First-principles data

crystal; symmetry; system; functional; work of adhesion Wad on Al(001) (r2SCAN) [J/m^2]; adhesion-to-cohesion ratio for contact with aluminum (001) at the r²SCAN level
tetragonal YCu4Al2; I4/mmm, no. 139; partner: Al(001), face: (1 1 0); DFT-r2SCAN; 2.35; 1.093